DFT results

crystal & space group & case & functional & result \\
\hline
Sr$_{3}$RhIn$_{3}$Sn$_{2}$ (10$\bar{1}$0) surface & P$\bar{6}$2m, no. 189 & d$_{slab}$ = 13.3 Å & HISS & calculated band gap 0.0 eV \\
KIBr2 & R-3m & (11-20) surface, 7.9 Å film & DFT-PBEsol & ionization potential 5.7 eV \\